Task: estimate the DFT-HSE06 result for SrCaAg2As2(11-20) [P-3m1] (slab thickness = 6.7 Å).
Answer: theoretical minimum vertical band gap 0.468 eV

Q: What does OFR2 give for a sulfur substitutional on oxygen (SO) in Sr2MgRhO6 [R-3] (1 of 18 replaced) (remark: not the ground state; doubtful: it includes the strain energy of another functional's geometry)?
A: The energy of substitution is 2.30 eV.

Q: What does SevenNet-0 (machine-learned potential) give for Rh2Al3 [P-3m1]?
A: The mean atomic volume is 15.6 Å^3/atom.

Q: What does r2SCAN+SOC give for ordered Mo0.5W0.5Te2 [Pmn2_1] (remark: doubtful: it includes the strain energy of another functional's geometry)?
A: The excess enthalpy over a mechanical mixture of P21/m MoTe2 and P21/m WTe2 is -0.527 meV per atom.

Q: What does DFT-r2SCAN give for Sc substituting for Y in Y3Ni2AuIn3 [P31m] (1 in 9)?
A: The energy of substitution is 0.32 eV.

Q: What does WC give for LaCuO3(010) [Pbcm] (slab thickness = 19.0 Å)?
A: The CBM depth below vacuum is 4.17 eV.

Q: What does WC give for SrCaScAgTe4 [P2/m] (remark: doubtful: it includes the strain energy of another functional's geometry)?
A: The E_f is -1.15 eV atom⁻¹.

Task: estimate the r2SCAN-L result for Nb substituting for Si in beta-Si3N4 [P63/m] (1 in 18).
Answer: total spin magnetic moment of the cell 1 Bohr magnetons and largest atomic spin magnetic moment 0.680 Bohr magnetons

Q: What does DFT-r2SCAN give for SnMoS2Se2 [P1]?
A: The N(E) within ~0.4 eV of EF is 0.342 states/eV per atom.

Q: What does DFT-r2SCAN give for a neutral Ni vacancy (5-fold site) in La2Ni3Zn5 [P-4m2] (30-atom cell)?
A: The N(E) within ~0.4 eV of EF is 0.640 states/eV per atom.

Task: estimate the DFT-r2SCAN result for a neutral Co vacancy (site 3 of 3) in Co3Pt [I4/mmm] (32-atom cell).
Answer: N(E) within ~0.4 eV of EF 0.829 states/eV per atom, degree of spin polarisation around EF -70.80 %, total spin magnetic moment of the cell 48.2 Bohr magnetons and largest atomic spin magnetic moment 2.113 Bohr magnetons

Q: What does HSE12s give for ZrTi3Ta6Si8 [P1]?
A: The mean atomic volume is 15.7 Å^3/atom.